Simulation summary

Q: What does DFT-r2SCAN give for Al on C's site in 4H-SiC (P63mc) (on the quasi-cubic site of C, net spin 1 μB at charge +2 and 2 μB at charge +1, in a metastable form at charge +1) (remark: the same atoms are lower as another defect; a lower electronic state was found; the spin is unsure; such values missed their lab check)?
A: The full width at half maximum of the emission band at 0 K for electron capture at charge +2 is 0.35 eV.

Q: What does DFT-HSE06 give for N on the O site in theta-Al2O3 (on the O site with 3 Al neighbours at a mean 1.79 Å, net spin 1 μB at charge 0 and 0 μB at charge -1, in a metastable form at charge -1) (remark: such values missed their lab check)?
A: The full width at half maximum of the emission band at 0 K for electron capture at charge 0 is 0.75 eV and the full width at half maximum of the emission band at 0 K for hole capture at charge -1 is 0.74 eV.

Task: estimate the DD-r2SCAN result for Zn on Al's site next to a vacancy of N in wurtzite AlN (P63mc) (net spin 0 μB at charge +2 and 1 μB at charge +1) (remark: such values missed their lab check).
Answer: full width at half maximum of the emission band at 0 K for electron capture at charge +2 0.55 eV